{"compound": "Ti3AlC4", "space_group": "Pm-3m", "method": "DFT (r2SCAN)", "density of states at the Fermi level [per eV per atom]": 0.35}
{"compound": "Y3RuIn3Si2", "space_group": "P-62m", "method": "DFT (r2SCAN)", "ε2^inter(0.5 eV)": 12, "ε2^inter(0.75 eV)": 19, "ε2^inter(1 eV)": 20, "ε2^inter(1.25 eV)": 20, "ε2^inter(1.5 eV)": 19, "ε2^inter(2 eV)": 18}
{"compound": "NbRuPt2", "space_group": "P4/mmm", "method": "DFT (r2SCAN)", "optical dielectric constant (real part, 633 nm)": 6.1, "Im(ε) at 633 nm": 46}
{"compound": "Y3HfGa12", "space_group": "P4/mmm", "method": "DFT (r2SCAN)", "density of states at the Fermi level [per eV per atom]": 0.36}
{"compound": "Sr2NiSn2", "space_group": "C2/m", "method": "DFT (r2SCAN)", "atomic volume [Å³/atom]": 28.0}
{"compound": "Sm2Fe2O3Se2", "space_group": "I4/mmm", "method": "DFT (r2SCAN)", "elastic constant C11 [GPa]": 203, "elastic constant C12 [GPa]": 81.1, "elastic constant C13 [GPa]": 57.5, "elastic constant C33 [GPa]": 96.4, "elastic constant C44 [GPa]": 37.9, "elastic constant C66 [GPa]": 66.5}
{"compound": "AsOF3 (arsenic oxytrifluoride)", "space_group": "P1", "method": "r2SCAN+rVV10", "elastic constant C11 [GPa]": 90.4, "elastic constant C12 [GPa]": 8.9, "elastic constant C13 [GPa]": 30.5, "elastic constant C22 [GPa]": 35.7, "elastic constant C23 [GPa]": 2.7, "elastic constant C33 [GPa]": 27.3}
{"compound": "BaNiCuSb2", "space_group": "I-4m2", "method": "DFT (r2SCAN)", "ε2^inter(3 eV)": 9.6, "ε2^inter(5 eV)": 8.2}
{"compound": "CaS2", "space_group": "I4/mcm", "method": "r2SCAN shifted to the HSE06 gap", "long-wavelength index of refraction": 2.35, "ε∞": 5.51, "refractive index at a wavelength of 589 nm": 2.46, "long-wavelength birefringence": 0.309, "birefringence Δn at 589 nm": 0.356, "direct absorption edge (α = 1 μm⁻¹) [eV]": 3.24}
{"compound": "BaIrPd2In4", "space_group": "R-3m", "method": "DFT (r2SCAN)", "PDOS(EF) of barium 5d orbitals per eV per atom of Ba": 0.45, "PDOS(EF) of iridium 5d orbitals per eV per atom of Ir": 0.58, "PDOS(EF) of palladium 4d orbitals per eV per atom of Pd": 0.22, "PDOS(EF) of indium 5s orbitals per eV per atom of In": 0.071, "PDOS(EF) of indium 5p orbitals per eV per atom of In": 0.33}
{"compound": "CsBe2UCl8", "space_group": "R-3", "method": "r2SCAN+U", "mean atoms-in-molecules (AIM) charge on Cs [e]": 0.90, "mean atoms-in-molecules (AIM) charge on Be [e]": 1.73, "mean atoms-in-molecules (AIM) charge on U [e]": 2.18, "mean atoms-in-molecules (AIM) charge on Cl [e]": -0.82}
{"compound": "C2H8CaO6P2", "space_group": "C2/c", "method": "r2SCAN+rVV10", "B0 [GPa]": 21}